DFT results

ZnGa2PbN4 (Pmm2) | LDA | cell volume per atom 12.5 Å³ per atom
CsClI<sub>6</sub> (#166) | GGA-PBEsol | cell volume per atom 44.1 Å³ per atom
Ba<sub>2</sub>SrPbPt<sub>2</sub>O<sub>6</sub> (#8), -1.6% equibiaxial strain in (010) | SevenNet-l3i5 (machine-learned potential) | cell volume per atom 16.8 Å³ per atom
CsKLi<sub>2</sub>ZrSe<sub>4</sub> (#3), -2% uniaxial strain parallel to [100] | GGA-PBEsol | cell volume per atom 29.3 Å³ per atom
MgP2O6 (P-31m) | SevenNet-0 (machine-learned potential) | cell volume per atom 8.6 Å³ per atom
Ni<sub>4</sub>Al<sub>3</sub>In<sub>5</sub> (#215) | GGA-PBEsol | cell volume per atom 17.6 Å³ per atom
Ni<sub>2</sub>PdSi<sub>2</sub> (#127) | r²SCAN | cell volume per atom 11.9 Å³ per atom
HfZrRu2As2 (P-4m2) | r2SCAN+SOC | cell volume per atom 18.6 Å³ per atom